DFT results

| formula | system | method | remark | result |
|---|---|---|---|---|
| Pca2_1 HfO2 (001) slab in vacuum (6 cation layers) | c as the polar axis, each termination takes up 1 H2O per cell of area 26 Å², terminations named for their as-cleaved polarity | PBEsol on r2SCAN+rVV10 geometries | not checked against measurements; the film left that phase as it relaxed, and what it became depends on the search | surface excess energy per unit area relative to the parent crystal and gaseous H2O at 0 K, averaged over both sides 0.646 J/m²; total energy referenced to the bulk monoclinic (P21/c) crystal and isolated H2O molecules at T = 0 K 236.1 meV per cation |
| a free-standing (101) film of 8 cation layers cut from polar orthorhombic (Pca21) Hf0.5Zr0.5O2 | polar axis c, Hf and Zr in alternate planes, 1×2 cell, with 3 × (F⁻ added on the positive face and O replaced by F on the negative face) per 74 Å² cell | r2SCAN+rVV10 | not checked against measurements; includes the effect of the field from its faces' net charge | slab excess energy over the bulk crystal and isolated HF and H2O at 0 K, divided by the combined area of both faces 1.054 J/m²; E_rel w.r.t. bulk monoclinic P21/c, HF(g) and H2O(g) at 0 K 341.3 meV per cation; E(modified film + released H2O) − E(bare film + consumed HF), per pair of charges added to the faces -3.531 eV |
| a free-standing (010) film of 2 cation layers cut from non-polar orthorhombic (Pbcn) ZrO2 | indexed on a 5.0 × 5.6 × 5.2 Å cell, bare | HSE06 on r2SCAN+rVV10 geometries | not checked against measurements; the Pbcn crystal isn't quite a minimum; the film left that phase as it relaxed, and what it became depends on the search | surface excess energy per unit area relative to the parent crystal, averaged over both sides 1.131 J/m²; total energy relative to the bulk m-phase (P21/c) 1032.1 meV per cation; unsigned vacuum potential jump ΔV_vac between opposite faces 0.00 eV |